Computed values

transition-state theory on optB88-vdW//r2SCAN+rVV10 predicts that the reaction Mo(NtBu)2(NMe2)* + H2 → MoH(NtBu)(NHtBu)(NMe2)* on amorphous Si3N4 with 4.3 NH2 and 4.3 NH per nm², carrying the product of N-H* + Mo(NtBu)2(NMe2)2 → N-Mo(NtBu)2(NMe2)* + HNMe2 (at a gas pressure of 10 Pa, in a 2.33 nm² simulation cell) (remark: not checked against measurements; its edge-sharing tetrahedra may be unusually reactive; one patch of a glass that a learned potential made; the product can fall back, so it assumes a further step that takes 1 s; the slab has a lower form; with estimated vibrations) has a log10 of the net rate per site in s⁻¹, ignoring competing reactions (150 °C) of -16.5, a log10 of the net rate per site in s⁻¹, ignoring competing reactions (250 °C) of -15.6, a log10 of the net rate per site in s⁻¹, ignoring competing reactions (350 °C) of -15.0 and a log10 of the net rate per site in s⁻¹, ignoring competing reactions (450 °C) of -14.5.
RPBE//rev-vdW-DF2 predicts that the reaction Ta(CH3)3Cl2* + Al(CH3)2* → Ta(CH3)3Cl* + Al(CH3)2Cl* on Al-terminated Al3Ta(110) (remark: this method puts whole depositions too far uphill; an adsorbed state has a lower form, perhaps behind a barrier) has a reaction energy (each species adsorbed separately) of -1.35 eV.
PBEsol gives the band of the symmetric C-H stretch of CH3 bonded to Si (2 modes per cell) at the reacting site after the step O-H* + SiMe3Cl → O-SiMe2Cl* + CH4 on α-cristobalite SiO<sub>2</sub>(101) slab bearing 4.9 single silanols (≡Si-OH) per square nanometer of surface (1.6 nm² per periodic cell) (remark: such values missed their lab check in r2SCAN+rVV10; the product may have lower forms) a harmonic wavenumber (intensity-weighted mean) of 2950 cm-1.
HSE06 gives a Cr-on-Hf substitution in HZO [Cmmm] (remark: less sure for a partly filled d or f shell; the host's gap may be too narrow; this method missed its lab check) a transition level above valence band (-1/-2) of 4.38 eV and a transition level below conduction band (-1/-2) of 0.94 eV.
PBE0-D3(BJ)//ωB97X-D3(BJ) gives neutral loss of NH<sub>3</sub> on electron ionization of gaseous GaH<sub>2</sub>(NH<sub>3</sub>) (products: GaH<sub>2</sub>⁺ + NH<sub>3</sub> + 2 e⁻) (remark: not checked against measurements) a thermochemical threshold energy at 0 K of 7.76 eV.
r2SCAN+rVV10 predicts that the etch step *MoF2 + *F → MoF3(g) (the Mo is an adatom, and takes F from the terrace) on Mo(110) with 3.6 F/nm² on the terrace (1.12 nm² slab cell) has a Bader charge of the reacting F atom at the transition state of -0.72 e.
HSE06 on r2SCAN geometries predicts that a Ga atom (bonded to 4 O; 3.65 Å from the defect) at an O vacancy holding one H (charge +1; as H on metal; the missing O was bonded to 3 In and 1 Ga; nearest metals In at 2.0 Å, Ga at 2.0 Å, In at 2.7 Å, In at 3.3 Å and Ga at 3.6 Å) in amorphous In-Ga-Zn-O (In:Ga:Zn = 2:1:1) (remark: such values missed their lab check; a learned potential made the glass) has a quadrupole coupling C_Q of ⁷¹Ga of 18.9 MHz.
PBEsol predicts that the band of the antisymmetric C-H stretch of CH3 bonded to Si (6 modes per cell) at the reacting site after the step SiMe3(NMe2) → SiMe3* + NMe2* on bare monoclinic HfO2(-111) (1.3 nm² cell) (remark: such values missed their lab check in r2SCAN+rVV10; the product may have lower forms) has a harmonic wavenumber (intensity-weighted mean) of 3032 cm-1.
transition-state theory on r2SCAN+rVV10 gives the reaction Si-CH3 + H2 → Si-H + CH4 of one molecule with one Si-CH3 bond in organosilicate glass (SiCOH) with two methyl groups to three Si (modelled as Si27C18O45H54) (at one 1.83 Å bond picked as typical, with the attacked Si bonded to 3 O and 1 C, and the leaving C to 3 H and 1 Si at angles of 109°, 110° and 113° to the bond) (remark: not checked against measurements; the glass is a bond-switching model; other bonds change too; no tunnelling or back reaction) a log10 of the prefactor in s⁻¹ (including the zero-point term, 25 °C) of 8.3, a log10 of the rate constant in s⁻¹ (once the molecule is beside the bond, 400 °C) of -14.7, a log10 of the rate per bond in s⁻¹ (in equilibrium with the gas at 1 bar, 400 °C) of -16.9, a log10 of the prefactor in s⁻¹ (including the zero-point term, 400 °C) of 8.4, a log10 of the rate constant in s⁻¹ (once the molecule is beside the bond, 900 °C) of -5.0 and a log10 of the rate per bond in s⁻¹ (in equilibrium with the gas at 1 bar, 900 °C) of -7.1.
ωB97M-V//ωB97X-D3(BJ) predicts that the reactant complex of the gas-phase reaction HF + Si(NH2)3 → H + SiF(NH2)3 (doublet; second reactant: a molecular model of a K centre, which is a threefold Si with an unpaired electron; surface modeled: silicon nitride) (remark: not checked against measurements) has an enthalpy at 298 K relative to the separated reactants of -44.8 kJ/mol.
harmonic transition-state theory on rev-vdW-DF2 gives the reaction AlHI* → AlI* + H* on Cu(111) (remark: this method missed its lab check on barriers; an adsorbate has partly split) a log10 of the forward rate constant in s⁻¹ (200 °C) of 10.0, a log10 of the forward rate constant in s⁻¹ (300 °C) of 10.4 and a log10 of the forward rate constant in s⁻¹ (400 °C) of 10.8.
PBEsol on rescaled r2SCAN geometries predicts that a freestanding [010]-oriented nanowire, 0.75 nm in diameter, of rhodium silicide [Pnma] (Rh<sub>5</sub>Si<sub>5</sub> per period, 10 atoms in total) (remark: functionals differ widely on its moments; its moments gain little, and may vanish with more k-points) has a largest atomic magnetic moment of 0.00 μB.